DFT results

An isolated sheet of Hf3Te8V in R-3m, No. 166 (layer count 1) was studied in GAM, where its mean density of states in a window of roughly ±0.2 eV centred on EF equals 0.467 states/eV per atom and its spin polarization around the Fermi energy equals 62.64 %.